Calculated properties

When FeCd4OTe4 (I-4) is calculated with r2SCAN (remark: doubtful: the run may have ended in a false, metastable or unconverged electronic or spin state), the calculated band gap is 0.00 eV.

When the (010) surface of calcium metavanadate (CaV2O6) (C2/c) (9.8 Å thick film) is calculated with r2SCAN, the E_surf is 0.54 J m⁻².